First-principles data

When rhombohedral Sr₃GeO₅ in R3m is calculated with r2SCAN+rVV10, the bulk elastic modulus is 92 GPa. We ran DFT (r2SCAN) on VReFeSi in F-43m and found that its bulk elastic modulus is 285 GPa. When ZrTiGe in P4/nmm (no spin) is calculated with DFT (r2SCAN), the bulk elastic modulus is 134 GPa. We ran DFT (r2SCAN) on trigonal CaBeAlPN₄ in P3₁ and found that its bulk elastic modulus is 181 GPa.